First-principles data

Formula & System & Method & Remark & Result \\
\hline
Si3H8* → SiH3SiH2SiH2* + H* on Cl-precovered, Si-terminated NiSi2(111) (8.7 Cl/nm²) & 1.15 nm² cell & harmonic transition-state theory on optB88-vdW//rev-vdW-DF2 & the same calculation in rev-vdW-DF2 missed its lab check on clean surfaces' barriers; the surface itself rearranges; the layer rearranges into a higher form than its reference, and a lower one may exist & log10 of the forward rate constant in s⁻¹ at 200 °C -5.7; log10 of the forward rate constant in s⁻¹ at 300 °C -2.7; log10 of the forward rate constant in s⁻¹ at 400 °C -0.5; base-10 logarithm of the per-site reverse rate constant in s⁻¹ at 300 °C and unit coverages 6.1; log10 of the reactive sticking coefficient at 300 °C, neglecting site blocking by the layer -14.7 \\
elementary step MoI4* → MoI3* + I* on NH-covered Mo(110) with 10.7 preadsorbed NH per nm² & 1.12 nm² cell & optB88-vdW//rev-vdW-DF2 & the same calculation in rev-vdW-DF2 missed its lab check on clean surfaces' barriers; the layer rearranges into a higher form than its reference, and a lower one may exist; the barrier may be far too high, as the path may not begin at the reactant's lowest pose & activation barrier relative to the adsorbed reactant 0.37 eV \\
beta-Si3N4 (0001) surface bearing 6.0 NH2 and 6.0 NH per nm² & etch step (*N)2(*NH)SiF + HBr(g) → (*N)2SiBrF···*NH2 (HBr adding across the Si-N back bond (to *NH)), 1.50 nm² cell & HSE06-D3(BJ)//r2SCAN+rVV10 & not checked against measurements; a proton is already shared or passed in the adsorbed state & ΔE_ads before reaction (negative if bound) -1.32 eV \\
the aqueous half-reaction [TiF6]²⁻ + e⁻ ⇌ [TiF6]³⁻ & - & PBE0-D3(BJ)/SMD//B3LYP-D4 with no outer waters and a literature proton hydration energy & the same calculation in ωB97M-V/SMD missed its lab check; the method's mean absolute error on like measurements is 0.38 V & standard electrode potential relative to the standard hydrogen electrode (SHE) -1.81 V \\